DFT results

r2SCAN-D4//ωB97X-D3(BJ) run on gas-phase dissociation InEtCl2 → InEtCl + Cl (remark: not checked against measurements) finished: ΔE_diss(0 K) = 3.82 eV
r2SCAN-D4//ωB97X-D3(BJ) run on gas-phase dissociation SnF4(PMe3) → SnF3(PMe3) + F (remark: not checked against measurements) finished: ΔE_diss(0 K) = 4.87 eV
B2GP-PLYP-D3(BJ)//ωB97X-D3(BJ) run on the gas-phase dissociation Pt(CO)2 → Pt(CO) + CO (remark: not checked against measurements) finished: ΔE_diss(0 K) = 2.14 eV
r2SCAN-D4//ωB97X-D3(BJ) run on gas-phase dissociation Pt(cod) → Pt + cod, cod: 1,5-cyclooctadiene (remark: not checked against measurements; a ground state's spin is unsure) finished: ΔE_diss(0 K) = 2.81 eV
PBE0-D3(BJ)//ωB97X-D3(BJ) run on gas-phase dissociation GaMe2(OAc) → GaMe(OAc) + CH3 (remark: not checked against measurements) finished: ΔE_diss(0 K) = 3.23 eV
r2SCAN-D4//ωB97X-D3(BJ) run on splitting of a free IrOF molecule into neutral IrF and O fragments (remark: not checked against measurements; includes a large, rough spin-orbit shift) finished: ΔE_diss(0 K) = 6.05 eV
PBE0-D3(BJ)//ωB97X-D3(BJ) run on the gas-phase dissociation SnH2Br2 → SnHBr2 + H (remark: not checked against measurements) finished: ΔE_diss(0 K) = 2.84 eV
ωB97M-V//ωB97X-D3(BJ) run on splitting of a free SiH(OH)2 molecule into neutral Si(OH)2 and H fragments (remark: not checked against measurements) finished: ΔE_diss(0 K) = 1.55 eV
ωB97M-V//ωB97X-D3(BJ) run on splitting of a free NHBr molecule into neutral NBr and H fragments (remark: not checked against measurements) finished: ΔE_diss(0 K) = 3.43 eV
ωB97M-V//ωB97X-D3(BJ) run on cleavage of the WO–NH2 bond in gas-phase WO(NH2) (remark: not checked against measurements; a ground state's spin is unsure) finished: ΔE_diss(0 K) = 3.84 eV
ωB97M-V//ωB97X-D3(BJ) run on scission of the bond to H in gaseous CF3CH=CHF yielding CF3CCHF, parent molecule: (E)-1,3,3,3-tetrafluoropropene (remark: not checked against measurements) finished: ΔE_diss(0 K) = 5.01 eV
ωB97M-V//ωB97X-D3(BJ) run on gas-phase dissociation HfCp2(NH2) → HfCp2 + NH2 (remark: not checked against measurements; a ground state's spin is unsure) finished: ΔE_diss(0 K) = 4.63 eV
CCSD(T)//ωB97X-D3(BJ) run on the gas-phase dissociation AlHI → AlH + I (remark: not checked against measurements) finished: ΔE_diss(0 K) = 2.11 eV
ωB97M-V//ωB97X-D3(BJ) run on gas-phase dissociation InH2(SMe) → InH(SMe) + H (remark: not checked against measurements) finished: ΔE_diss(0 K) = 3.02 eV
ωB97M-V//ωB97X-D3(BJ) run on the gas-phase dissociation Si2H4 → Si2H3 + H, parent molecule: disilene (remark: not checked against measurements) finished: ΔE_diss(0 K) = 3.28 eV
ωB97M-V//ωB97X-D3(BJ) run on the gas-phase dissociation SO2Br → SO2 + Br (remark: not checked against measurements) finished: ΔE_diss(0 K) = -0.10 eV
ωB97M-V//ωB97X-D3(BJ) run on gas-phase dissociation MoOCl(OiPr) → MoCl(OiPr) + O (remark: not checked against measurements) finished: ΔE_diss(0 K) = 6.63 eV
B2GP-PLYP-D3(BJ)//ωB97X-D3(BJ) run on splitting of a free AsClBr molecule into neutral AsBr and Cl fragments (remark: not checked against measurements) finished: ΔE_diss(0 K) = 3.07 eV
B2GP-PLYP-D3(BJ)//ωB97X-D3(BJ) run on cleavage of the GaCl3–C2H4 bond in gas-phase GaCl3(C2H4) (remark: not checked against measurements) finished: ΔE_diss(0 K) = 0.48 eV
B2GP-PLYP-D3(BJ)//ωB97X-D3(BJ) run on the gas-phase dissociation P(CF3)2 → P(CF3) + CF3 (remark: not checked against measurements) finished: ΔE_diss(0 K) = 2.66 eV
r2SCAN-D4//ωB97X-D3(BJ) run on splitting of a free SbH2F molecule into neutral SbH2 and F fragments (remark: not checked against measurements) finished: ΔE_diss(0 K) = 4.29 eV
r2SCAN-D4//ωB97X-D3(BJ) run on homolytic cleavage of the Mn–I bond in gaseous MnI (remark: not checked against measurements; includes a large, rough spin-orbit shift) finished: ΔE_diss(0 K) = 2.81 eV
PBE0-D3(BJ)//ωB97X-D3(BJ) run on the gas-phase dissociation GeH3(SMe) → GeH2(SMe) + H (remark: not checked against measurements) finished: ΔE_diss(0 K) = 3.27 eV
r2SCAN-D4//ωB97X-D3(BJ) run on gas-phase dissociation InCl3(NHMe2) → InCl3 + HNMe2 (remark: not checked against measurements) finished: ΔE_diss(0 K) = 1.51 eV